Calculated properties

Crystal & System & Method & Remark & Adsorption energy (negative if bound) [eV] \\
\hline
CH₂F₂-adsorbed α-cristobalite SiO₂ (101) surface, 4.9 single silanol groups/nm² & 0.61 intact molecules per nm² & HSE06-D3//r2SCAN+rVV10 & the same calculation in r2SCAN+rVV10 missed its lab check & -0.32 \\